Q: What does HSE06 ΔSCF on r2SCAN+rVV10 geometries give for a C atom (bonded to 3 H and O) of intact adsorbed SiMe3(OMe) on pristine (0001) facet of α-phase Al2O3 (coverage 0.73 per nm²) (remark: not checked against measurements; at best metastable, as a reacted form is lower)?
A: The core-level C 1s binding-energy shift (relative to C bonded to 3 H and O in gaseous SiMe3(OMe)) is 0.11 eV.

Q: What does HSE06+rVV10 on r2SCAN+rVV10 geometries give for one Mo atom on free-standing monolayer h-BN with a six-atom hole (one ring) whose 6 rim atoms each carry one H (remark: the same calculation in r2SCAN+rVV10 missed its lab check; the top is a crossing of two electronic states)?
A: The energy at the penetration transition state, referenced to the free atom is 0.52 eV and the transition-state energy of through-layer migration, adatom on the pristine layer as reference is 0.75 eV.

Task: estimate the HSE06 (partly with r2SCAN force constants) + T-matrix and Boltzmann transport result for P on Si's site in 3C-SiC (F-43m) (charge +1, no free-carrier scattering, 1e20 defects/cm³) (remark: the same calculation in r2SCAN missed its lab check on dopants that give free carriers).
Answer: lattice thermal conductivity at 300 K with defect scattering from the mass difference only 534 W/(m K)

Q: What does hybrid DFT (HSE06) give for a C dangling bond with three Si neighbors and an added F atom near the 4H-SiC(0001)/Al2O3 interface (1.1 Å into the 4H-SiC from interface 2, the C face, (000-1), of 4H-SiC against Al2O3) (remark: one site in one model; the site was built around H, so may be tight; a lower structure may be missing; the passivant also bonds to other atoms; not checked against measurements)?
A: The energy change on passivation with the atomic chemical potential set by F2 molecules and the Fermi level at the center of the 4H-SiC bandgap (negative if energy is released) is -2.26 eV and the passivation reaction energy (negative if exothermic) from HF, releasing 1/2 H2 (Fermi level at mid-gap of 4H-SiC) is 0.65 eV.

Task: estimate the LAK on r2SCAN geometries result for a Ga atom (bonded to 4 O; 3.19 Å from the defect) at an O vacancy (charge 0; the missing O was bonded to 1 In, 1 Ga and 1 Zn; nearest metals Ga at 1.8 Å, In at 2.1 Å, Zn at 2.4 Å, Ga at 2.8 Å and Ga at 3.2 Å) in amorphous InGaZnO4 (remark: such values missed their lab check; a learned potential made the glass; it may ionize in a larger cell).
Answer: NQCC C_Q for Ga-71 -18.8 MHz

Q: What does ωB97M-V//ωB97X-D3(BJ) give for the gas-phase dissociation PhPO3H2 → Ph + PO(OH)2 (parent molecule: phenylphosphonic acid) (remark: not checked against measurements)?
A: The bond cleavage energy at 0 K is 4.40 eV.

Q: What does rev-vdW-DF2//r2SCAN+rVV10 give for the reaction GaCl(g) → GaCl* (adsorption of a growth species) on clean GaAs(111)B(2×2) slab (1.66 nm² cell) (remark: not checked against measurements; a bond of the slab itself opens)?
A: The adsorption energy E_ads (negative if bound) is -0.76 eV.

Q: What does DFT (r2SCAN) give for Be substituting for Al at the I2 intrinsic stacking fault on (0001) in hexagonal aluminium nitride (AlN) (P63mc) (charge -1)?
A: The Bader charge on Be at the site closest to the fault plane is 1.73 e, the nearest-neighbor distance of Be on the site nearest the fault plane is 1.841 Å, the beryllium Bader net charge away from the fault (bulk-like site) is 1.74 e and the shortest bond length of Be in the bulk-like region away from the fault is 1.823 Å.

Q: What does rev-vdW-DF2 give for the dissociation of adsorbed SiH3CH3 into adsorbed SiH2CH3 and H on F-covered, Si-terminated tetragonal MoSi2(112) (14.5 F nm⁻²) (1.24 nm² cell) (remark: not checked against measurements; the surface itself rearranges; the layer has a lower arrangement that the search missed; may include a further rebuilding of the surface)?
A: The energy change of the surface reaction, each species adsorbed on its own is 0.01 eV.

Q: What does r2SCAN+rVV10 give for the reaction Si-N + HF → Si-F + H-N of one molecule with one Si-N bond in a-SiN:H with 20 at.% H (Si44N62H26 model) (at one 1.8 Å bond picked as typical, with the attacked Si bonded to 4 N, and the leaving N to 3 Si at angles of 113° and 140° to the bond) (remark: the glass is a bond-switching model)?
A: The zero-point vibrational energy correction for the pre-reactive complex with respect to the separated molecule and glass is 0.07 eV.

Task: estimate the ωB97M-V//ωB97X-D3(BJ) result for the dissociation of rearranged ZrH2Cl2⁺ into ZrH2Cl⁺ and Cl in the gas phase (remark: not checked against measurements).
Answer: energy of dissociation at 0 K 4.27 eV

Q: What does r2SCAN + SOC give for B33 ZrNi (r2SCAN structure, axes a < c < b) (remark: the lattice has imaginary phonons at 295 K in one or more functionals)?
A: The specific Sharvin conductance, (111) plane is 0.507 ×10¹⁵ S/m².